{"formula": "Si vacancy with added H near the interface of Si₄O₅N₂ on Si(001)", "case": "1.0 Å into the Si from interface 1", "xc": "DFT-HSE06", "remark": "one site in one model; shallow levels aren't counted; the passivant doesn't stay bonded at the defect; the defect moves or rebonds away from this site", "stable charge with the Fermi level at the VBM of Si [e]": 1, "stable charge with the Fermi level at the CBM of Si [e]": -1}